Task: estimate the r²SCAN+rVV10 result for Co_6 cluster on the bare (0001) surface of hexagonal La₂O₃ (energetically best mounded or standing shape).
Answer: shortest intracluster Co–Co distance 2.19 angstrom, d_min to surface O 1.87 angstrom, cluster charge by Bader (QTAIM) partitioning 0.38 e, sum of the Hirshfeld spin moments of the cluster atoms 10.6 μ_B and metal–support adhesion energy of the whole cluster, with the free cluster held in its adsorbed shape (positive if bound) 5.97 eV

Q: What does r²SCAN+rVV10 give for a supported Co3 cluster on low-cristobalite SiO₂(101) covered with OSiMe3 at 2.4 groups/nm² and OH at 2.4 groups/nm² (lowest in energy among the flat-lying isomers) (remark: may include a change of the surface itself; an atom lies within the surface; the flat form isn't level)?
A: The shortest intracluster Co–Co distance is 2.17 angstrom, the d_min to surface H is 1.82 angstrom, the cluster charge by Bader (QTAIM) partitioning is 0.31 e, the sum of the Hirshfeld spin moments of the cluster atoms is 5.2 μ_B and the metal–support adhesion energy of the whole cluster, with the free cluster held in its adsorbed shape (positive if bound) is 1.74 eV.